According to B2GP-PLYP-D3(BJ)//ωB97X-D3(BJ), the N + S dissociation channel of the isolated NS molecule (remark: not checked against measurements) has a dissociation energy at 0 K of 4.66 eV. At the B2GP-PLYP-D3(BJ)//ωB97X-D3(BJ) level, the gas-phase dissociative electron attachment e⁻ + Mg(NH2)(NEt2) → Mg(NH2) + NEt2⁻ (remark: not checked against measurements) shows a 0 K thermochemical threshold energy of 2.37 eV. At the r2SCAN meta-GGA level, P-doped Ge (Fd-3m, 8.1×10²⁰ cm⁻³, 1.85 at.% substitutional P) (ordered neutral dopants, r2SCAN lattice parameters of the pristine host, site symmetry -43m) (remark: not checked against measurements) shows a mean radius R1 of the first coordination shell of P of 2.435 Å, a displacement of the P atom from its ideal lattice site of 0.00 Å and an average first-shell distance around the replaced atom in the undoped lattice of 2.458 Å. At the r2SCAN+rVV10 on rev-vdW-DF2 geometries level, an ordered monolayer of the thiol C7H8S (R-SH → RS* + ½ H2, R = benzyl) on bare (111)-oriented copper surface (grafting density 4.55 molecules/nm², 2 per simulation cell) (remark: not checked against measurements) shows a φ (uncoated substrate) of 4.96 eV. At the r2SCAN+rVV10 level, the (110) surface of polar orthorhombic (Pmn21) HfO2 (with water at a chemical potential of -1.0 eV from a free molecule's energy at 0 K, lowest termination found) (remark: not checked against measurements) shows a water coverage of 8.6 H2O per nm². According to r2SCAN+rVV10, (1,3-cyclohexadiene)(p-cymene)ruthenium adsorbed on Cu native-oxide surrogate, Cu2O(100) with 5.6 bridging OH per square nanometer (surface cell area 1.43 nm²) (remark: crowded by its periodic images) has an adsorption-induced change in cell dipole moment, positive with the positive end outward of 0.33 e Å, a zero-point correction to the adsorption energy, ΔE_ZPE of 0.01 eV and an entropy change on adsorption (harmonic approximation, 250 °C, 1 bar) of -198 J/(mol K). At the r2SCAN meta-GGA level, an interstitial O2 molecule in amorphous InGaZnO4 of low density (5.53 g/cm³) (at a site beside a void where it rests at charge 0 as a triplet O2 molecule, with O bonded to no metal, and O bonded to no metal) (remark: a learned potential made the glass; not checked against measurements, and a related check on crystals missed; one site in one model; includes a lasting rearrangement of the glass; in a larger cell the conduction band may take its electrons) shows a U_eff of -0.04 eV. According to RPBE//r2SCAN+rVV10, the reaction SiH2* → SiH* + H* (decomposition of an adsorbed fragment; the group's H moves to a surface Si atom that is bonded to its site) bridging neighbouring atoms of two dimers in one row (Si and Si) on otherwise clean Si(001)-2×1, with one C atom in the nearest like top site that isn't bonded to the site (2.36 nm² cell) (remark: not checked against measurements) has a reaction energy to the product at the most stable site found of -0.55 eV.